First-principles data

| Crystal | Symmetry | Functional | Volume [A^3/atom] |
|---|---|---|---|
| CaLaZn(PO4)F4 | I-4 | r2SCAN | 12.7 |
| SmAg₇Mn₇InF₄₈ | P1 | r²SCAN+U | 13.2 |
| Mg₂Ti₃N₂ | P6₃/mmc | r2SCAN | 14.1 |
| PdAl₅F₁₈ | P1̄ | r2SCAN | 10.9 |